Computed values

perovskite CdHfO3, stress-free, space group R3c, pseudocubic axes a ≤ b ≤ c by PBEsol on r²SCAN+rVV10 geometries (remark: this method missed its lab check) => aa component of the electronic dielectric tensor 5.04, optical dielectric constant along the b axis 5.04, optical permittivity ε$_{∞}$ along c 5.04
Si$_{0.5}$Ge$_{0.5}$(100)-2×1 with 1 ML of H (one on every dimer atom), C atom (in C5H9O2; bonded to H and 2 C) of reacted acetylacetone (enol) (turned into C5H9O2 (with H from the slab, on Si)), adsorbate coverage of 0.82 per nm² by HSE06 ΔSCF on r²SCAN+rVV10 geometries (remark: one random arrangement of the alloy; other products may be lower) => C 1s core-level binding energy (CLBE, from the surface's pre-adsorption vacuum level, aligned to one measured peak) 288.37 eV
β-Ga2O3 in C2/m, Li on Ga's site, in its lowest form at each charge by HSEsol (remark: not checked against measurements) => trace of the relaxation volume tensor for q = -1, E$_{F}$ at the VBM 1.3 Å3, relaxation volume in charge state -1 with the Fermi level at the conduction band minimum -5.8 Å3
interstitial oxygen in amorphous indium gallium zinc oxide (In:Ga:Zn = 2:3:1), site forming a peroxide O–O dimer in charge state 0, first O bound to In (2.10 Å) and In (2.13 Å), second to Ga (1.91 Å) and In (2.33 Å) by DD-PBE0 (remark: a learned potential made the glass; not checked against measurements, and a related check on crystals missed; one site in one model) => charge-state transition level (2-/0) under the CBM 1.43 eV, charge-state transition level (2-/0) referenced to the VBM 2.32 eV
gas-phase reaction [BF3]2 → 2 BF3 by PBE0-D3(BJ) (remark: not checked against measurements; the dimer is a loose pair) => ΔH$_{diss}$(298 K) 2.9 kJ/mol, reaction entropy change at 298 K, 1 bar 108 J/(mol K)
amorphous indium gallium zinc oxide with an atomic ratio of In:Ga:Zn = 1:1:2, H atom (neighbours Zn at 1.76 Å (which has 4 O); nearest O at 2.31 and 2.54 Å) with the most spin in its sphere at interstitial H (charge 0; as H on metal; nearest metals Zn at 1.8 Å, Zn at 2.4 Å, Zn at 2.4 Å, Zn at 2.7 Å and Zn at 3.1 Å) by HSE06 on r²SCAN geometries (remark: a learned potential made the glass; this form is never the stable one in HSE06) => ¹H isotropic hyperfine parameter a 1036 MHz, ¹H hyperfine coupling tensor principal component (smallest in magnitude) 1034 MHz, ¹H hyperfine coupling tensor principal component (intermediate in magnitude) 1037 MHz, largest-magnitude principal value of the ¹H hyperfine tensor 1038 MHz
OH-terminated m-ZrO$_{2}$(-111) (4.5 bridging OH nm⁻²), O atom (bonded to C, and to Zr of the surface) of intact adsorbed acetic acid, adsorbate coverage of 0.75 per nm² by r²SCAN+rVV10 (remark: at best metastable, as a reacted form is lower; a bond of the surface opens) => O–C bond length 1.24 Å, r(O_ads–Zr_surf) 2.22 Å, height z (z = 0 at the top heavy atom of the adsorbate-free surface) 0.7 Å
lanthanum-doped HfO$_{2}$ in the polar Pca2_1 phase, La on 6.25% of cation sites with compensating V_O on 1.56% of O sites, (111) thin film under -2% biaxial strain, one quasirandom Hf$_{30}$La$_{2}$O$_{63}$ supercell by r²SCAN+rVV10 => volume per cation 33.07 Å3, mean displacement of the anions along the polar axis from the cubic fluorite positions 0.285 Å, (σ$_{xx}$ + σ$_{yy}$)/2 with z along the plane normal, tensile positive -7.9 GPa
Al at the coincidence interface of Ru(0001) with N-terminated TiN(111), one solute atom per 1.01 nm², matched at 16:13 surface cells, rotated by 13.9°, TiN strained by 0.3% and 0.3% by DFT-r2SCAN (remark: this method missed its lab check; an idealized interface, with no sites tried inside the TiN) => Δ(2γ_int) per solute atom in the Rice-Wang model, solute on the Ru fracture surface (negative = embrittling) -0.14 eV, Δ(2γ_int), solute on the Ru fracture surface -0.02 J/m²
sp²-hybridized amorphous BN, one NH3 molecule, lowest-energy interstitial site of one cell, centre 2.07 Å from the nearest pristine host atom, shortest contact with the host N···B 1.62 Å, static configuration by r²SCAN+rVV10 (remark: the glass is a bond-switching model; for the intact gas, which may also react with the glass) => guest harm. vib. freq. (highest, glass fixed) 3410 cm⁻¹, rigid-host harmonic frequency ω of guest mode 2 (in descending order of frequency) 3320 cm⁻¹, 3rd highest harmonic frequency of the guest (host atoms fixed) 3240 cm⁻¹, 4th highest harmonic vibrational wavenumber of the guest in the rigid glass 1640 cm⁻¹, 5th highest harmonic vibrational wavenumber of the guest in the rigid glass 1580 cm⁻¹, 6th highest harmonic vibrational wavenumber of the guest in the rigid glass 1380 cm⁻¹
bare RuAl(110), Si atom (in SiH; bonded to H, and to 2 Ru of the surface; one of 2 alike) of reacted Si2H6 (split into 2 × SiH (on Ru) and 4 × H (on Ru)), coverage 1.00 per nm² by RPBE ΔSCF on r²SCAN+rVV10 geometries (remark: not checked against measurements; other products may be lower) => vacuum-referenced Si 2p3/2 binding-energy shift (work function of the adsorbate-free surface added) vs. gas-phase Si$_{2}$H$_{6}$ (Si bonded to 3 H and Si) -2.80 eV
one hydrogen atom introduced into the amorphous Ti$_{37}$Al$_{27}$C$_{36}$ structure, single supercell, lowest-energy position, d(Ti) = 1.83, 1.94, 1.99 Å by DFT-r2SCAN (remark: a learned potential made the glass) => lowest of the three local vibrational mode (LVM) frequencies of H in the frozen host 706 cm⁻¹, partial-Hessian vibrational frequency (only the H atom displaced, middle of three modes) 1167 cm⁻¹, vibrational frequency ν$_{max}$ of H (highest of 3 modes, fixed host) 1401 cm⁻¹
aqueous [Sr(NH3)(H2O)8]²⁺, tricapped trigonal prismatic, singlet by ωB97M-V/SMD//B3LYP-D4 with no outer waters => IAO-derived charge on the strontium atom 1.77 e, intrinsic atomic orbital charge on the ammonia ligand 0.03 e, average IAO charge per water ligand 0.02 e, intrinsic atomic orbital (IAO) charge of the most positive hydrogen 0.421 e
hydroxylated (101) surface of α-cristobalite SiO$_{2}$, 4.9 OH nm⁻², all single silanols, reaction O-SiMe3* + ZrCl4 → O-ZrCl3* + SiMe3Cl (inhibitor's displacement; following O-H* + SiMe3(NMe2) → O-SiMe3* + HNMe2; the grafted Si is bonded to one O of the surface), in-plane supercell area 1.63 nm² by ωB97M-V//r²SCAN+rVV10 (remark: not checked against measurements) => adsorption energy before reaction (negative if bound) -1.20 eV, ΔE$_{rxn}$ from the separated reactants to the separated products -0.38 eV, reaction energy to the adsorbed product state, referenced to the separated reactants, before desorption -0.92 eV, energy needed to release the adsorbed product into the gas phase 0.53 eV
gaseous MoFCl, name: chlorofluoromolybdenum by r²SCAN-D4//ωB97X-D3(BJ) (remark: not checked against measurements; an electronic state is unsure) => vertical ionisation energy (VIE) 8.83 eV
Si2CN4 in Aea2, In on Si's site by DFT-HSE06 (remark: the carriers may be the host's own; a charge may not be stable; the host's gap may be too narrow; not checked against measurements) => charge-state transition level (3-/-) referenced to the VBM 5.29 eV, charge-state transition level (3-/-) under the CBM 0.52 eV
reaction between surface-bound AlCl and H that leaves Al and HCl adsorbed on the (111) plane of rhodium by RPBE//rev-vdW-DF2 (remark: the top lies below the separated reactants or products) => activation energy relative to the separately adsorbed reactants 2.30 eV
polar tetragonal (P4mm) PbTiO$_{3}$(001) slab between the (001) faces of two short-circuited chromium electrodes, single-domain PbO-terminated slab, 17 cation layers thick, bcc Cr constrained to the slab's in-plane lattice, abrupt contacts by PBEsol on r²SCAN+rVV10 geometries (remark: the same calculation in r2SCAN+rVV10 missed its lab check; carriers spilled into the film in r2SCAN+rVV10, so barriers and fields reflect a pinned band edge, not the interface; includes any change in the interface's bonding) => change in electron Schottky barrier height on polarization reversal (P away from minus toward the electrode) -0.15 eV
polar tetragonal (P4mm) BaTiO$_{3}$(001) slab between the (001) faces of two short-circuited platinum electrodes, monodomain ferroelectric of 16 cation planes, TiO$_{2}$ facing the bottom electrode and BaO the top, fcc Pt epitaxially strained to it, atomically sharp interfaces, up-polarized after the down state reversed spontaneously by r²SCAN+rVV10 (remark: not checked against measurements) => out-of-plane polarisation P$_{⊥}$ (film-centre structure, zero field) 38.8 μC cm⁻², D at the film center 39.9 μC cm⁻², out-of-plane lattice strain in the center of the film relative to bulk under the same in-plane strain 0.3 %, bulk-averaged out-of-plane polar cation–anion offset Δz$_{bulk}$ 0.14 Å
layered hexagonal phase of AlN containing magnesium at 25% and tantalum at 12.5% of the cation sites, constrained to stay flat, epitaxially strained to the (0001) plane of the wurtzite phase at 0% biaxial strain, single Al$_{30}$Mg$_{12}$Ta$_{6}$N$_{48}$ SQS by HSE06 on r²SCAN+rVV10 geometries (remark: not checked against measurements) => highest occupied eigenvalue with the wurtzite film's set to zero (anion alignment) 0.41 eV, conduction-band minimum (CBM) position vs. that of the WZ film, with energies lined up at the anions -0.75 eV
gas-phase dissociative attachment (e + SiCl$_{3}$(NH$_{3}$) → NH$_{3}$ + SiCl$_{3}$⁻) by B2GP-PLYP-D3(BJ)//ωB97X-D3(BJ) (remark: not checked against measurements) => thermochemical threshold E$_{th}$(0 K) -2.56 eV
one Zr atom on free-standing monolayer 1H-TaS2 with one Ta vacancy, at its deepest site by rev-vdW-DF2 => atom–sheet distance, measured from the sheet's mid-plane 0.00 Å, net atomic charge of Zr from Bader analysis 1.91 e, Hirshfeld magnetic moment of Zr 0.00 μ_B, spin moment of the whole cell (N↑ − N↓) 0 μ_B, shortest Zr–S interatomic distance 2.55 Å, shortest Zr–Ta interatomic distance 3.41 Å
the Σ17 (223)[1-10] symmetric tilt grain boundary in rock-salt ZrN by DFT-r2SCAN => distance from the centre of the largest interstitial void to the nearest atomic nucleus 2.34 Å
gaseous Al(SiH3)3, name: tris(silyl)aluminium by ωB97M-V//ωB97X-D3(BJ) => Si 3p character of the vertically ionized orbital 56 %, Al 3p character of the vertically ionized orbital 21 %, H 1s character of the vertically ionized orbital 13 %, Si 3s character of the vertically ionized orbital 4 %, weight of the vertical-ionisation hole orbital outside the span of the occupied free-atom shells 5 %, RMS radius of the orbital vacated by vertical ionization 2.3 Å